MACE-MPA-0 (machine-learned potential) gives ScCu2AlO4 (C2/m) a Hill-averaged shear modulus G_H of 59.15 GPa, a modulus of elasticity (Hill average) of 156.7 GPa, a Hill-averaged Poisson ratio of 0.325, a polycrystalline P-wave velocity of 6.987 km s⁻¹, a polycrystalline transverse sound velocity of 3.558 km s⁻¹ and a Debye temperature Θ_D from the average sound velocity of 523.1 K.

SevenNet-l3i5 (machine-learned potential) predicts that Fe2MnNi9 (P4/mmm, No. 123) has a Hill-averaged shear modulus G_H of 75.95 GPa, a modulus of elasticity (Hill average) of 198.5 GPa, a c11 of 228.5 GPa, a c12 of 142.9 GPa, a c13 of 141.1 GPa and a c33 of 234.2 GPa.

DFT-PBEsol predicts that InAlAsBi (Pmm2) (on the lattice of InAlAsSb) (remark: doubtful) has a Hill-averaged shear modulus G_H of 22.16 GPa, a modulus of elasticity (Hill average) of 59.18 GPa, a Hill-averaged Poisson ratio of 0.335, a polycrystalline P-wave velocity of 3.797 km s⁻¹, a polycrystalline transverse sound velocity of 1.891 km s⁻¹ and a Debye temperature Θ_D from the average sound velocity of 206.8 K.

CHGNet 0.3.0 (machine-learned potential) gives zinc-blende CdTe (F-43m, No. 216) a Hill-averaged shear modulus G_H of 2.33 GPa, a modulus of elasticity (Hill average) of 6.79 GPa, a c11 of 29.31 GPa, a c12 of 26.11 GPa, a c44 of 2.99 GPa and a Hill-averaged Poisson ratio of 0.458. In the lab, it shows a shear modulus of 14.2 GPa, a Young's modulus of 37 GPa (zincblende), a C11 of 53.3 GPa (cubic, single crystal, 300 K, ultrasonic or resonance frequency), a C12 of 36.5 GPa (cubic, single crystal, 300 K, ultrasonic or resonance frequency), a C44 of 19.9 GPa (cubic, single crystal) and a Poisson's ratio of 0.41 (zincblende).